First-principles data

1. Cs4KGeAs3 in Pnma: HSE06 hybrid DFT theoretical band gap 1.2 eV
2. ZrAt2 in P63/mmc: HSE06 hybrid DFT theoretical band gap 0.6 eV
3. ScMo2C2H in Immm, (130) surface: DFT (PBEsol) E_surf 1.8 J/m²
4. Sc2W3O12 in P213, temperature: 300: Boltzmann equation in r2SCAN mean relative phonon linewidth at room temperature (r2SCAN) 10.6 %
5. Be11Si7O22N2 in P1: HSE06 hybrid DFT theoretical smallest direct gap 6.81 eV
6. KLuYSbO6 in C2: r2SCAN meta-GGA crystallographic density Dx 5.43 g cm⁻³, decomposition energy (negative if stable) 72 meV per atom, cohesive energy 5.66 eV atom⁻¹
7. Al2WCN2 in P3m1, wavelength: 555, thickness: 200: DFT (PBEsol) b* (yellowness/blueness) -9, CIELAB chroma C*ab 9, solar absorptance αs (flat surface) 61 %, visible light transmission (VLT) at 200 nm film thickness 6 %, bandwidth of hyperbolic dispersion 0.67 eV, polarization-dependent reflectance difference (555 nm) 15 points
8. Ga7N6 in P3m1: r2SCAN meta-GGA ratio of the second-largest to the largest principal plasma energy 1, solar absorptance αs (flat surface) 74 %, visible light transmission (VLT) at 200 nm film thickness 7 %, plasmonic FOM (−Re ε/Im ε) at 555 nm 0.00, reflectivity at 555 nm 20 %, polarization-dependent reflectance difference (555 nm) 8 points